DFT results

formula  symmetry  method  result
rhombohedral CoCuAl4  R-3m  DFT-PBEsol  elastic constant C33 179.4 GPa; elastic constant C44 49.14 GPa; isotropically averaged Drude plasma energy 6.257 eV; intraband plasma frequency ωp (E ∥ ab) 6.581 eV; Drude plasma energy ħω_p along the c axis 5.554 eV; ρ × λ (directional average) 9.431 10⁻¹⁶ Ω m²
orthorhombic iron diboride (FeB2)  Pmmn  DFT-HSE06  E_form 0.16 eV/atom